compound	symmetry	system	functional	remark	result
HfO2 (amorphous, 6.7 surface F per nm²)	-	Cl atom (bonded to Ti; Cl-Ti 2.20 Å) of intact adsorbed TiCl4, adsorbate coverage of 0.84 per nm²	PBEsol ΔSCF on r²SCAN+rVV10 geometries	its lab check passed, but had no case like this; one small patch, and a learned potential made the glass; the surface is metastable, as it has a lower form; a bond of the surface opens	core-level Cl 2p3/2 binding energy (from the vacuum level of the adsorbate-free surface, calibrated to one measured line) 203.75 eV
wurtzite ZnO	P63mc	Pb on Zn's site, in its lowest form at each charge	DFT-HSE06	not checked against measurements	change in formation energy at a hydrostatic volume change of -1.5% (charge +2, Fermi level at the valence band top) 207 meV; change in formation energy at a hydrostatic volume change of +1.5% (charge +2, Fermi level at the valence band top) -203 meV; change in formation energy at -2% biaxial strain in the (001) plane (charge +2, Fermi level at the valence band top) 381 meV; change in formation energy at +2% biaxial strain in the (001) plane (charge +2, Fermi level at the valence band top) -422 meV; change in formation energy at -1% strain under uniaxial stress along [100] (charge +2, Fermi level at the valence band top) 89 meV; change in formation energy at +1% strain under uniaxial stress along [100] (charge +2, Fermi level at the valence band top) -26 meV
4H-carborundum	P6_3mc	point defect Au_Si, 4H polytype, charge 0, spin 3/2, on the hexagonal site of Si, about C3v symmetry, nucleus: Au with 4 C at 2.12 to 2.13 Å, part of the defect and with the most spin	DFT-HSE06	-	net spin on the atom (in its Voronoi cell) 0.614 electrons; net s spin on the atom (in its PAW sphere) -0.021 electrons; net p spin on the atom (in its PAW sphere) 0.250 electrons; net d spin on the atom (in its PAW sphere) 0.338 electrons
wurtzite aluminium nitride	P6_3mc	point defect Cr_Al, charge 0, spin 3/2, about Cs symmetry, nucleus: Al with 4 N at 1.89 to 1.90 Å, 3.11 Å from the atom with the most spin, mean of 2 alike	DD-PBE0 on HSE06 geometries	-	quadrupole coupling eQVzz/h of ²⁷Al 2.04 MHz; net spin on the atom (in its Voronoi cell) 0.007 electrons
wurtzite-structure Zn0.67Mg0.33O with 4.17% cation-site occupancy by titanium and 4.17% charge-compensating metal-site vacancies	-	σ = 0, single SQS configuration, Zn28Mg16Ti2O48	HSE06 on r²SCAN+rVV10 geometries	this method missed its lab check	calculated band gap (counting any defect levels) 3.36 eV
gaseous GeOF	-	name: fluorooxogermanium	G0W0@ωB97X-D3(BJ)//ωB97X-D3(BJ)	not checked against measurements	binding energy of occupied level 13 (counted from the highest, with levels of like energy grouped) 36.6 eV
NbOI2-type NbOBr2 monolayer	-	at +2% strain along the metal-oxygen chain axis with the other axis held, in a form with the cell's two metals shifted opposite ways, on the polar form's lattice	DFT-r2SCAN	not checked against measurements	energy relative to the polar form 17.33 meV per 8-atom cell
isolated Ir adatom at the A-type step (square microfacet) of Ag(111)	-	-	transition-state theory on PBEsol with r²SCAN+rVV10's prefactor	the same calculation in r2SCAN+rVV10 missed its lab check on barriers; the adatom is metastable, as it's lower once it enters or rearranges the surface	rate per path of hopping on the terrace (25 °C) 6.1e+09 s⁻¹; rate per path of hopping on the terrace (100 °C) 1.8e+10 s⁻¹; rate per path of hopping on the terrace (250 °C) 6.3e+10 s⁻¹
α-cristobalite SiO2(101) with 4.9 single silanols per nm²	-	reaction Ge-O-H* + GaMe3 → Ge-O-GaMe2* + CH4 (next cycle's ligand exchange; following O-H* + GeCl4 → O-GeCl3* + HCl and then O-GeCl3* + H2O → O-GeCl2(OH)* + HCl and then O-GeCl2(OH)* + H2O → O-GeCl(OH)2* + HCl and then O-GeCl(OH)2* + H2O → O-Ge(OH)3* + HCl; the grafted Ge is bonded to one O of the surface), 1.63 nm² cell	r²SCAN+rVV10	-	zero-point correction to the activation barrier (from the adsorbed state) -0.10 eV; zero-point correction to the transition-state energy (relative to the separated reactants) -0.03 eV; zero-point correction to the adsorption energy before reaction 0.07 eV; zero-point correction to the reaction energy (from the separated reactants to the separated products) 0.04 eV
monoclinic ZrO2	P21/c	Al on Zr's site next to interstitial H, charge +1, spin 1/2, about C1 symmetry, nucleus: O with 3 Zr at 2.14 to 2.23 Å, with the most spin	DFT-HSE06	a lower, rearranged state exists	isotropic ¹⁷O hyperfine coupling a -51.9 MHz; axial ¹⁷O hyperfine coupling b (A∥ = a + 2b) -118 MHz; quadrupole coupling eQVzz/h of ¹⁷O -12.6 MHz; field-gradient asymmetry η 0.03; net spin on the atom (in its Voronoi cell) 0.770 electrons; net s spin on the atom (in its PAW sphere) 0.012 electrons
one Mg atom on free-standing monolayer 1H-MoSe2 with a vacancy of one Mo and three of its Se neighbours (cut from the upper face)	-	where it lands from above	r²SCAN+rVV10	-	Bader charge of Mg 1.57 e; Hirshfeld moment of Mg 0.00 μB; net spin moment 0.0 μB; shortest Mg-Se distance 2.51 Å; shortest Mg-Mo distance 2.92 Å
reaction HI* → H* + I* on Rh(111) precovered with 1.9 (EtCp) per nm²	-	slab area 1.57 × 10⁻¹⁴ cm² per cell	RPBE//rev-vdW-DF2	the saddle is mainly another motion than the bond's breaking; the reactant is unbound in this method, so this means little	activation barrier from the adsorbed reactant 0.11 eV